DFT results

Formula  Symmetry  Method  Interband ε2 (0.5 eV)  Interband ε2 (0.75 eV)  Interband ε2 (1 eV)  Interband ε2 (1.25 eV)  Interband ε2 (1.5 eV)  Interband ε2 (2 eV)
CaLaCuSi3  Fmmm  DFT-r2SCAN  18  18  15  14  17  17